Computed values

rVV10 gives Ga2FeS4 (P-3m1) a lowest zone-center optical phonon frequency (negative if imaginary) of 49.32 cm-1.